Simulation summary

We ran HSE06-D3(BJ)//r2SCAN+rVV10 on the reaction O-[C3H9Si]* + MoCl5 → O-MoCl4* + [C3H9Si]Cl at a full inhibitor layer of (dimethylamino)trimethylsilane (bound by SiMe3(NMe2) + H* → SiC3H9* + C2H7N; 2.5 per nm²) on amorphous HfO2 surface bearing 6.7 OH groups per nm² (1.19 nm² of surface per supercell) (remark: not checked against measurements; one patch of a glass that a learned potential made; other bonds change too) and found that its adsorbed-product state energy with respect to the isolated reactants is -1.88 eV and its energy of the separated products relative to the separated reactants is -1.24 eV.
When the reaction Si-CH3 + H2O → Si-OH + CH4 of one molecule with one Si-CH3 bond in amorphous hydrogenated silicon carbide (a-SiC:H) containing 42 at.% hydrogen (Si40C44H60 model) (at one typical 1.88 Å bond of the attacked SiC4 unit, leaving-group C attached to 3 H and 1 Si, its other bonds at 106°, 108° and 120° to this one) is calculated with rev-vdW-DF2 on r2SCAN+rVV10 geometries (remark: the same calculation in r2SCAN+rVV10 missed its lab check on reaction energies; the glass is a bond-switching model), the reaction energy E_rxn (w.r.t. the isolated molecule and bare glass, by-product outgassed, negative if downhill) is -1.15 eV.